Calculated properties

Q: What does r²SCAN give for the orthorhombic Cd2MgO3(100) surface (Cmc21, no. 36) (5.3 Å film)?
A: The surface energy is 1.1 J/m2.

Q: What does rMGGAC give for YMn3Al4O12 (Im-3) (remark: not the ground state)?
A: The largest spin moment on one atom is 3.833 μB.

Q: What does HSE06+D3(BJ) give for a 2D form of monoclinic VMoTe4 (Cm, no. 8) (1 layer)?
A: The calculated band gap is 0.0 eV.

Q: What does optB88-vdW give for orthorhombic Zn2Pd2Cu2Ca (Imm2, no. 44) (remark: doubtful: it includes the strain energy of another functional's geometry)?
A: The energy of mixing from CaCu4Zn2 and CaPd4Zn2 in the I4/mmm structure is -52.16 meV/atom.

Q: What does GGA-PBEsol give for a thin film exposing the (10-11) face of LaMg2As2 (about 10 Å thick (on the ordered crystal's own axes), with Bi for the outermost As)?
A: The mean distance to the nearest neighbour is 2.781 Å, the height between the outermost atoms is 10.40 Å and the distance from a replaced site to the nearest atom of the rest of the film is 2.883 Å.

Q: What does rMS-RPBEl give for cubic In4Au3 (I-43d, no. 220) (remark: doubtful)?
A: The density of states within about 0.4 eV of the Fermi level is 0.292 states/eV per atom.

Q: What does r²SCAN give for a silver substitutional on rhodium in cubic Rh3V (Pm-3m, no. 221) (1 in 24)?
A: The density of states within about 0.4 eV of the Fermi level is 0.722 states/eV per atom.

Task: estimate the r²SCAN result for a copper substitutional on manganese (site 3 of 3) in tetragonal RhMn3La2P4 (P-4m2, no. 115) (1 in 9) (remark: doubtful: the cells may be in different spin or electronic states, so their differences needn't come from the stated change).
Answer: substitution energy -2.4 eV

Q: What does r2SCAN+SOC give for rhombohedral BiTlLiCs (R3m, no. 160) (remark: doubtful: the gap is so narrow that the bands may be crossed or inverted)?
A: The calculated smallest direct gap is 0.358 eV.

Q: What does r²SCAN give for Sb substituting for Bi in Ti4SnBiN2 (P-6m2) (1 in 4)?
A: The lattice constant a is 3.227 Å, the lattice constant c is 13.19 Å, the mean distance from the doped site to its 12 nearest neighbours is 3.087 Å and the change in volume per atom is -0.823 %.

Task: estimate the r²SCAN result for Pb substituting for Nb in NbS (P3m1) (1 in 18).
Answer: substitution energy 3.9 eV

Q: What does GGA-PBEsol give for cubic IrMoTaTi (F-43m, no. 216) (remark: without LO-TO splitting)?
A: The highest zone-center phonon is 250 cm-1.

Q: What does r²SCAN give for monoclinic Zn2Ag2LaSr3 (Cm, no. 8)?
A: The volume is 30 Å³/atom.

Q: What does AM05 give for a neutral tungsten-on-ruthenium antisite defect (site 2 of 2) in hexagonal Ru6WV (P-6m2, no. 187) (24-atom cell)?
A: The density of states within about 0.4 eV of the Fermi level is 1.001 states/eV per atom.

Task: estimate the SevenNet-0 (machine-learned potential) result for trigonal Pd6La2B (P-3m1, no. 164).
Answer: bulk modulus 102 GPa

Task: estimate the r2SCAN+rVV10 result for Mn substituting for Cr in CrHfCN (Cm) (1 in 8) (remark: doubtful: it includes the strain energy of another functional's geometry).
Answer: substitution energy 0.7 eV